crystal & system & method & Mo-N distance (bond that the reaction breaks) [Å] & Mo-N Mayer bond order (bond that the reaction breaks) & H-I distance (bond that the reaction breaks) [Å] & H-I Mayer bond order (bond that the reaction breaks) & Mo-I distance (bond that the reaction forms) [Å] & Mo-I Mayer bond order (bond that the reaction forms) \\
\hline
product complex of the gas-phase protolysis Mo((CH3)3CN)2(N(CH3)2)2 + HI → Mo((CH3)3CN)2(N(CH3)2)I + HN(CH3)2 & singlet & ωB97X-D3(BJ) & 2.33 & 0.38 & 2.72 & 0.03 & 2.80 & 0.83 \\